Computed values

| formula | symmetry | case | theory | result |
|---|---|---|---|---|
| HfTaN2 | P-3m1, #164 | - | rev-vdW-DF2 | density of electronic states g(E) within roughly 0.2 eV on either side of the Fermi level 0.419 states/eV per atom; Fermi velocity averaged over the Fermi surface 4.743 10⁵ m/s |
| HfRu2IrO8 | Pmmm, #47 | - | GGA-PBEsol | theoretical band-gap energy 0.00 eV |
| CoPt2Ni | Pmmm, #47 | -4.5% biaxial strain in the (001) plane | GGA-PBEsol | density of electronic states g(E) within roughly 0.2 eV on either side of the Fermi level 1.201 states/eV per atom; Fermi velocity averaged over the Fermi surface 3.104 10⁵ m/s; spin polarization P close to the Fermi level -41.67 %; largest atomic spin magnetic moment 1.876 μB; strain energy 82.96 meV/atom; average in-plane normal stress (+ tensile, − compressive) -22.11 GPa |
| NbWS2Se2 | P-6m2, #187 | -1.5% uniaxial strain along [11-20] | GFN1-xTB (tight binding) | density of electronic states g(E) within roughly 0.2 eV on either side of the Fermi level 0.770 states/eV per atom; strain energy -0.099 meV/atom; σ (uniaxial, tension positive) -0.476 GPa |